Formula & Space group & Theory & Remark & Formation energy from the elements [eV per atom] & observed \\
\hline
ZrMoN2 & P-3m1 & DFT-r2SCAN & - & -0.9 & - \\
Cd$_{3}$Se$_{2}$Te & #164 & DFT-r2SCAN & - & -0.5 & - \\
zinc metagermanate (ZnGeO$_{3}$) & #12 & DFT (LDA) & doubtful: it includes the strain energy of another functional's geometry & -1.9 & - \\
Sn$_{2}$Si$_{3}$CGe$_{4}$ & #160 & DFT-PBE & doubtful: it includes the strain energy of another functional's geometry & 0.4 & - \\
MoReS2Se2 & P3m1 & DFT (LDA) & doubtful: it includes the strain energy of another functional's geometry & -0.6 & - \\
AlB2-type tantalum diboride & - & DFT-PBE & - & -0.6 & formation enthalpy = -209.2 kJ/mol, or -0.7227 eV/atom (hexagonal, 298 K) \\
SrTiPt$_{2}$Ga$_{2}$ & #44 & DFT-PBEsol & - & -0.6 & - \\
ordered AgCl$_{0.5}$Br$_{0.5}$ & #38 & DFT-PBE & doubtful: it relaxed to a cell whose proportions differ from the given one's by over 8% & -0.4 & - \\